We ran DFT (r2SCAN) on tetragonal Mn4Ir2GaSi in P-4m2, tetragonal and found that its 3d-projected local density of states at the Fermi level per eV per manganese atom is 0.21, its 5d-projected local density of states at the Fermi level per eV per iridium atom is 0.20, its 4s-projected local density of states at the Fermi level per eV per gallium atom is 0.015, its 4p-projected local density of states at the Fermi level per eV per gallium atom is 0.086 and its 3p-projected local density of states at the Fermi level per eV per silicon atom is 0.11.
When orthorhombic Zr3Ir2PdZnGa2 in Amm2, orthorhombic is calculated with DFT (r2SCAN), the 4d-projected local density of states at the Fermi level per eV per zirconium atom is 0.53, the 5d-projected local density of states at the Fermi level per eV per iridium atom is 0.37, the 4d-projected local density of states at the Fermi level per eV per palladium atom is 0.16, the 3d-projected local density of states at the Fermi level per eV per zinc atom is 0.008, the 4s-projected local density of states at the Fermi level per eV per gallium atom is 0.026 and the 4p-projected local density of states at the Fermi level per eV per gallium atom is 0.38.
We ran DFT (r2SCAN) on monoclinic Cu5Ge2S7 in C2, monoclinic and found that its 3d-projected local density of states at the Fermi level per eV per copper atom is 0.52, its 4s-projected local density of states at the Fermi level per eV per germanium atom is 0.009, its 4p-projected local density of states at the Fermi level per eV per germanium atom is 0.036 and its 3p-projected local density of states at the Fermi level per eV per sulfur atom is 0.38.
When tetragonal Pd6Ga2Al in P4_2/mnm, tetragonal is calculated with DFT (r2SCAN), the 4d-projected local density of states at the Fermi level per eV per palladium atom is 0.22, the 4s-projected local density of states at the Fermi level per eV per gallium atom is 0.052, the 4p-projected local density of states at the Fermi level per eV per gallium atom is 0.34 and the 3p-projected local density of states at the Fermi level per eV per aluminum atom is 0.25.
When Tl2Rh2USe6 in C2/m is calculated with r2SCAN+rVV10, the 6s-projected local density of states at the Fermi level per eV per thallium atom is 0.013, the 6p-projected local density of states at the Fermi level per eV per thallium atom is 0.22, the 4d-projected local density of states at the Fermi level per eV per rhodium atom is 0.33, the 6d-projected local density of states at the Fermi level per eV per uranium atom is 0.049, the 5f-projected local density of states at the Fermi level per eV per uranium atom is 0.97 and the 4p-projected local density of states at the Fermi level per eV per selenium atom is 0.11.
We ran DFT (r2SCAN) on tetragonal Ti2MoZn in P4/mmm, tetragonal and found that its 3d-projected local density of states at the Fermi level per eV per titanium atom is 1.19, its 4d-projected local density of states at the Fermi level per eV per molybdenum atom is 0.55 and its 3d-projected local density of states at the Fermi level per eV per zinc atom is 0.035.
When Ta3NiRu2 in Cmmm is calculated with DFT (r2SCAN), the 5d-projected local density of states at the Fermi level per eV per tantalum atom is 0.58, the 3d-projected local density of states at the Fermi level per eV per nickel atom is 0.53 and the 4d-projected local density of states at the Fermi level per eV per ruthenium atom is 0.34.
We ran DFT (r2SCAN) on orthorhombic La4Pt3Sn in Pmm2, orthorhombic and found that its 5d-projected local density of states at the Fermi level per eV per lanthanum atom is 0.72, its 4f-projected local density of states at the Fermi level per eV per lanthanum atom is 0.081, its 5d-projected local density of states at the Fermi level per eV per platinum atom is 0.098, its 5s-projected local density of states at the Fermi level per eV per tin atom is 0.015 and its 5p-projected local density of states at the Fermi level per eV per tin atom is 0.36.
When tetragonal La2HfPt4Ge3 in P-4m2, tetragonal is calculated with DFT (r2SCAN), the 5d-projected local density of states at the Fermi level per eV per lanthanum atom is 0.81, the 4f-projected local density of states at the Fermi level per eV per lanthanum atom is 0.12, the 5d-projected local density of states at the Fermi level per eV per hafnium atom is 1.05, the 5d-projected local density of states at the Fermi level per eV per platinum atom is 0.34, the 4s-projected local density of states at the Fermi level per eV per germanium atom is 0.060 and the 4p-projected local density of states at the Fermi level per eV per germanium atom is 0.42.
When tetragonal Ti4NbIr5 in P4/mmm, tetragonal is calculated with DFT (r2SCAN), the 3d-projected local density of states at the Fermi level per eV per titanium atom is 1.02, the 4d-projected local density of states at the Fermi level per eV per niobium atom is 0.63 and the 5d-projected local density of states at the Fermi level per eV per iridium atom is 0.29.
We ran r2SCAN+U on Pu2Br4F in R-3m and found that its 6d-projected local density of states at the Fermi level per eV per plutonium atom is 0.021, its 5f-projected local density of states at the Fermi level per eV per plutonium atom is 4.58, its 4p-projected local density of states at the Fermi level per eV per bromine atom is 0.047 and its 2p-projected local density of states at the Fermi level per eV per fluorine atom is 0.021.
When orthorhombic La2PdSn4 in Amm2, orthorhombic is calculated with DFT (r2SCAN), the 5d-projected local density of states at the Fermi level per eV per lanthanum atom is 0.50, the 4f-projected local density of states at the Fermi level per eV per lanthanum atom is 0.082, the 4d-projected local density of states at the Fermi level per eV per palladium atom is 0.19, the 5s-projected local density of states at the Fermi level per eV per tin atom is 0.033 and the 5p-projected local density of states at the Fermi level per eV per tin atom is 0.29.
We ran DFT (r2SCAN) on cubic La3Ni6Ga2 in Im-3m, cubic and found that its 5d-projected local density of states at the Fermi level per eV per lanthanum atom is 0.75, its 4f-projected local density of states at the Fermi level per eV per lanthanum atom is 0.12, its 3d-projected local density of states at the Fermi level per eV per nickel atom is 0.41, its 4s-projected local density of states at the Fermi level per eV per gallium atom is 0.035 and its 4p-projected local density of states at the Fermi level per eV per gallium atom is 0.71.
We ran DFT (r2SCAN) on TaRu2Au in P4/mmm and found that its 5d-projected local density of states at the Fermi level per eV per tantalum atom is 0.18, its 4d-projected local density of states at the Fermi level per eV per ruthenium atom is 0.78 and its 5d-projected local density of states at the Fermi level per eV per gold atom is 0.13.
We ran DFT (r2SCAN) on monoclinic Li3Cd2IrO6 in C2/m, monoclinic and found that its 4d-projected local density of states at the Fermi level per eV per cadmium atom is 0.007, its 5d-projected local density of states at the Fermi level per eV per iridium atom is 1.03 and its 2p-projected local density of states at the Fermi level per eV per oxygen atom is 0.11.
When orthorhombic La6ScMg5 in Cmmm, orthorhombic is calculated with DFT (r2SCAN), the 5d-projected local density of states at the Fermi level per eV per lanthanum atom is 1.47, the 4f-projected local density of states at the Fermi level per eV per lanthanum atom is 0.12 and the 3d-projected local density of states at the Fermi level per eV per scandium atom is 0.88.